Formula	System	Functional	Remark	max. O displacement from ideal site [Å]
SrTiO3 (perovskite, 8 f.u.) with Er-for-Ti substitution (×2) and O vacancy (×1)	lowest arrangement found, stress-free, space group P1	r²SCAN+rVV10	not checked against measurements	0.70
gadolinium- and tantalum-doped TiO2 anatase (1 Gd and 1 Ta in place of titanium in 16 formula units)	lowest arrangement found, stress-free, space group P1	r²SCAN+rVV10	not checked against measurements	0.29
Ce-substituted perovskite BaTiO3 (1 Ce on Ti sites per 8 formula units)	stress-free, space group R3m	r²SCAN+rVV10	not checked against measurements	0.18